Task: estimate the r²SCAN result for HfGeSe4 in I4_1/a (uniaxially strained by +2.4% along [100], zero transverse strain).
Answer: average DOS within approximately ±0.4 eV of the Fermi level 0.261 states/eV per atom, total energy per atom referenced to zero strain 5.497 meV atom⁻¹ and uniaxial tensile stress (negative in compression) 3.094 GPa

Task: estimate the r²SCAN result for PtRhCuAl3 in I4/mmm.
Answer: average DOS within approximately ±0.4 eV of the Fermi level 0.358 states/eV per atom and highest Γ-point phonon frequency of the simulation cell 345.7 cm^-1

Task: estimate the GGA-PBEsol result for Pt8NiAg in P2/m.
Answer: average DOS within approximately ±0.4 eV of the Fermi level 1.368 states/eV per atom, degree of spin polarisation around EF -11.22 %, arithmetic mean of the Voigt and Reuss shear moduli 73.52 GPa, E_Hill 201.5 GPa, highest Γ-point phonon frequency of the simulation cell 227.2 cm^-1 and largest on-site spin moment 0.681 Bohr magnetons

In experiments on MnPt (P4/mmm), the ordered moment is 4.3 μB (for Mn, neutron diffraction).
Q: What does r²SCAN give for MnPt in Pmma?
A: The average DOS within approximately ±0.4 eV of the Fermi level is 0.379 states/eV per atom, the highest Γ-point phonon frequency of the simulation cell is 236.8 cm^-1 and the largest on-site spin moment is 4.098 Bohr magnetons.

Task: estimate the LDA result for Li2HfZnIn2 in I4mm.
Answer: average DOS within approximately ±0.4 eV of the Fermi level 0.335 states/eV per atom and ΔH_mix relative to Li2HfZn3 (P4/mmm) and Li2HfIn3 (P4/mmm) -7.227 meV atom⁻¹

Task: estimate the PBEsol+SOC result for SnCdZnO3 in P-3m1.
Answer: average DOS within approximately ±0.4 eV of the Fermi level 0.127 states/eV per atom

Q: What does rev-vdW-DF2 give for Mg2Y6Ga3Si in I4mm (-2.4% biaxial strain in the (001) plane, other dimensions held)?
A: The average DOS within approximately ±0.4 eV of the Fermi level is 0.649 states/eV per atom.

Q: What does HSE06 give for AgSn2Bi3 in Cc?
A: The average DOS within approximately ±0.4 eV of the Fermi level is 0.130 states/eV per atom.

Q: What does LDA give for GaIn3As4 in P2/m?
A: The average DOS within approximately ±0.4 eV of the Fermi level is 0.441 states/eV per atom.

Task: estimate the HSE06 result for Ti5NbCN5 in P3m1.
Answer: average DOS within approximately ±0.4 eV of the Fermi level 0.284 states/eV per atom

Q: What does r²SCAN+SOC give for Nb3V3Ir2 in R32?
A: The average DOS within approximately ±0.4 eV of the Fermi level is 0.762 states/eV per atom and the ΔH_mix relative to Nb3Ir (Pm-3n) and V3Ir (Pm-3n) is 48.27 meV atom⁻¹.

Task: estimate the HISS result for Pd4Mg3In5 in P-43m.
Answer: average DOS within approximately ±0.4 eV of the Fermi level 0.383 states/eV per atom

Task: estimate the HSE12 result for YZrAs2 in C2/m.
Answer: average DOS within approximately ±0.4 eV of the Fermi level 0.329 states/eV per atom

Q: What does vdW-DF-cx give for Hf3ZrPd2 in P4mm?
A: The average DOS within approximately ±0.4 eV of the Fermi level is 0.699 states/eV per atom.

Task: estimate the GGA-PBEsol result for La4SnSe2S in I4/mmm.
Answer: average DOS within approximately ±0.4 eV of the Fermi level 0.474 states/eV per atom, arithmetic mean of the Voigt and Reuss shear moduli 36.25 GPa, E_Hill 92.66 GPa, elastic tensor component C11 168.4 GPa, elastic tensor component C12 17.65 GPa and elastic tensor component C13 17.96 GPa

Task: estimate the rev-vdW-DF2 result for AuSn in P2/m.
Answer: average DOS within approximately ±0.4 eV of the Fermi level 0.399 states/eV per atom